{"compound": "ReSTe (001) surface", "space_group": "F-43m, no. 216", "system": "film thickness 15.3 Å", "method": "DFT-LDA", "E_vac − E_F [eV]": 5.0}
{"compound": "Ti2PtNiSi2", "space_group": "Pmc21", "system": "neutral Ti-on-Pt antisite, 24-atom cell", "method": "DFT (PBE)", "calculated energy gap between occupied and unoccupied states [eV]": 0.000}
{"compound": "MnP-type NiSi (001) surface", "space_group": "Pnma, no. 62", "system": "film thickness 5.5 Å", "method": "MACE-MPA-0 (machine-learned potential)", "surface energy per unit area [J/m2]": 1.8}
{"compound": "ordered Na0.25Li0.75F", "space_group": "Pm-3m, no. 221", "method": "r2SCAN+rVV10", "volume [Å^3/atom]": 9}
{"compound": "Sn2Cr (0001) surface", "space_group": "P6422, no. 181", "system": "film thickness 12.4 Å", "method": "DFT-LDA", "density of states N(E) averaged over approximately E_F ± 0.2 eV [states/eV per atom]": 0.911, "spin polarization ratio near the Fermi energy [%]": 15.93, "maximum local spin moment [Bohr magnetons]": 3.186}
{"compound": "Ti5C2N3", "space_group": "C2/m, no. 12", "method": "DFT (PBE)", "density of states N(E) averaged over approximately E_F ± 0.4 eV [states/eV per atom]": 0.337}
{"compound": "Co4ScLa3Te4", "space_group": "P-43m, no. 215", "method": "DFT (PBEsol)", "remark": "doubtful: it includes the strain energy of another functional's geometry", "ΔE_f [eV per atom]": -0.7}
{"compound": "Ag5InSnSb", "space_group": "Pmm2", "system": "neutral Sb-on-In antisite, 32-atom cell, from the pure elements", "method": "DFT-LDA", "remark": "doubtful: it includes the strain energy of another functional's geometry", "defect formation enthalpy ΔH_f [eV]": 0.6}